Calculated properties

r2SCAN predicts that SrLaZn2Ga2 in P-3m1 has a mass density of 5.701 g/cm^3, an average nearest-neighbor distance of 2.860 angstrom, an a-axis length of 4.564 angstrom, a lattice constant c of 8.021 angstrom and a mean bond length between the La site and its 12 nearest neighbours of 3.177 angstrom.
HSE06+D3 gives TiP2O6F2 in P-3m1 (remark: doubtful: two programs disagree under rVV10) a lattice constant c of 6.011 angstrom.
PBEsol gives wurtzite aluminum arsenide in P6$_3$mc, no. 186 a maximum phonon frequency at Γ (simulation cell) of 357.1 1/cm.
rVV10 gives monoclinic CoV$_2$S$_6$ in C2/m, no. 12 (lattice parameters set to MnV$_2$S$_6$ values) a mean density of states in a window of roughly ±0.2 eV centred on E$_F$ of 0.529 states/eV per atom, a spin polarisation near the Fermi level of 41.49 % and a maximum local spin moment of 0.346 μB.